| Crystal | Symmetry | System | Method | Remark | Result |
|---|---|---|---|---|---|
| Hf4Os5Al | P4/mmm, tetragonal | (105) face | r2SCAN | - | specific surface energy 2.84 J/m² |
| double perovskite Ba2InTaO6 | - | - | r2SCAN | - | mean atomic volume 14.3 Å^3/atom |
| MnVO4 | Cmcm | temperature: 300 | r2SCAN | without scattering by spins | lattice thermal conductivity along the most conductive direction at 300 K (BTE, r2SCAN) 7.30 W/(m·K); lattice contribution to the thermal conductivity at 300 K (directional average, single isotope per element, r2SCAN + BTE) 6.69 W/(m·K); κL along a at 300 K (BTE, r2SCAN) 7.30 W/(m·K); lattice thermal conductivity along the b axis at 300 K (BTE, r2SCAN) 5.52 W/(m·K); lattice thermal conductivity along the c axis at 300 K (BTE, r2SCAN) 7.22 W/(m·K) |
| InAl2N3 | P63mc | (11-20) surface | r2SCAN | - | specific surface energy 1.66 J/m² |